Simulation summary

According to LDA (VWN), tetragonal Ti2Ge in I4/mcm has an electronic density of states near the Fermi level (within about 0.2 eV) of 0.560 states/eV per atom.

According to HSE06, cubic BaPbO3 has an electronic density of states near the Fermi level (within about 0.2 eV) of 0.084 states/eV per atom.

At the SCAN level, cubic W3Pb in Pm-3n shows an electronic density of states near the Fermi level (within about 0.2 eV) of 0.541 states/eV per atom.

At the HSE06 level, orthorhombic Zr3TiNb2Ge4 in Amm2 (shear strain of +6.75% between the [001] and [010] directions) shows an electronic density of states near the Fermi level (within about 0.2 eV) of 0.376 states/eV per atom, a strain energy Es of 25.67 meV atom⁻¹ and a shear component of the stress tensor of 6.792 GPa.

At the r²SCAN level, TaTi6 in I4/mmm shows an electronic density of states near the Fermi level (within about 0.2 eV) of 1.943 states/eV per atom.

According to PBEsol, AlZrSc5Sn in Amm2 (on the lattice of MgZrSc5Sn) has an electronic density of states near the Fermi level (within about 0.2 eV) of 1.635 states/eV per atom.

At the LDA level, Mo2IrPt5 in Amm2 (+2% biaxial strain in the (001) plane, other dimensions held) shows an electronic density of states near the Fermi level (within about 0.2 eV) of 0.803 states/eV per atom.

According to PBEsol, tetragonal WRu8 in I4/mmm (shear strain of +1.5% between the [001] and [110] directions) has an electronic density of states near the Fermi level (within about 0.2 eV) of 1.063 states/eV per atom, a strain energy Es of 2.343 meV atom⁻¹ and a shear component of the stress tensor of 3.666 GPa.

According to revTPSS, tetragonal BaRuPF in P4/nmm (+2% uniaxial deformation along [100], cell otherwise fixed) has an electronic density of states near the Fermi level (within about 0.2 eV) of 0.312 states/eV per atom.

According to HISS+SOC, Ir5Ni3 in I-4m2 (-1.6% biaxial strain in the (001) plane) has an electronic density of states near the Fermi level (within about 0.2 eV) of 0.784 states/eV per atom.

At the PBEsol level, monoclinic Mo5Ag3Ni2 in Cm (external pressure of 10 GPa) shows an electronic density of states near the Fermi level (within about 0.2 eV) of 0.714 states/eV per atom.

At the AM05 level, hexagonal Y2ZrCu6 in P6/mmm shows an electronic density of states near the Fermi level (within about 0.2 eV) of 0.697 states/eV per atom.

According to PBEsol, cubic Pb2CoWO6 in Fm-3m has an electronic density of states near the Fermi level (within about 0.2 eV) of 0.438 states/eV per atom, a spin polarization near the Fermi level of -99.43 % and a highest spin magnetic moment among all atomic sites of 2.607 Bohr magnetons.

According to PBEsol+SOC, Ag2Cu7 in P-31m (on the lattice of Ni2Cu7) has an electronic density of states near the Fermi level (within about 0.2 eV) of 0.258 states/eV per atom.

According to OFR2, cubic TiIrCu4 in F-43m (ε_biax = +2.4% in the (001) plane, all other strains zero) has an electronic density of states near the Fermi level (within about 0.2 eV) of 0.826 states/eV per atom.

At the WC level, tetragonal Zr2AgNi3In2 in P-4m2 shows an electronic density of states near the Fermi level (within about 0.2 eV) of 0.667 states/eV per atom.

At the WC level, rhombohedral SrMgPt4Sn2 in R-3m ([0001] axis strained uniaxially by +1.5%) shows an electronic density of states near the Fermi level (within about 0.2 eV) of 0.362 states/eV per atom.

At the HSE06 level, MgGe2 in R-3m shows an electronic density of states near the Fermi level (within about 0.2 eV) of 0.226 states/eV per atom and an average Fermi velocity of 8.377 10⁵ m/s.

According to PBEsol, Mo3C2 in P4/mbm (on the lattice of Mo3B2) has an electronic density of states near the Fermi level (within about 0.2 eV) of 0.759 states/eV per atom.

According to r²SCAN, Ti4AuAsO2 in P-6m2 has an electronic density of states near the Fermi level (within about 0.2 eV) of 0.445 states/eV per atom.

According to HSE06, rhombohedral PdCo3GeSi3 in R3 (external pressure of 20 GPa) has an electronic density of states near the Fermi level (within about 0.2 eV) of 0.283 states/eV per atom.

At the SCAN+rVV10 level, tetragonal Ag4Mg5In in P4/mmm shows an electronic density of states near the Fermi level (within about 0.2 eV) of 0.263 states/eV per atom.

At the r²SCAN level, Mg4LaAl3 in P4/mmm (-3% biaxial strain in the (100) plane, other dimensions held) shows an electronic density of states near the Fermi level (within about 0.2 eV) of 0.330 states/eV per atom, a strain energy Es of 17.16 meV atom⁻¹ and an average in-plane normal stress (+ tensile, − compressive) of -4.065 GPa.

At the WC level, orthorhombic Ta2TiGe in Cmcm shows an electronic density of states near the Fermi level (within about 0.2 eV) of 0.734 states/eV per atom.